rev-vdW-DF2//r2SCAN+rVV10 predicts that the reaction C2H2(g) → C2H2* (addition to dangling bonds; one C atom bonds to each site) at neighbouring atoms of two dimers in one row (bare Si and bare Si) on bare silicon (001) wafer surface, 2×1 reconstructed (2.36 nm² cell) (remark: not checked against measurements) has an adsorption energy before reaction (negative if bound) of -0.62 eV. HSE06-D3(BJ)//r2SCAN+rVV10 gives the reaction OH* + EtSH → SEt* + H2O (surface group's replacement) on α-cristobalite SiO2(101) with 4.9 single silanols per nm² (1.63 nm² cell) (remark: not checked against measurements) an adsorption energy before reaction (negative if bound) of -0.69 eV, a reaction energy (from the separated reactants to the separated products) of 0.25 eV, a reaction energy (from the separated reactants to the separated products, at the best site found) of 0.18 eV, a reaction energy (from the separated reactants to the adsorbed products, before desorption) of -0.27 eV and a desorption energy of the gaseous product of 0.52 eV.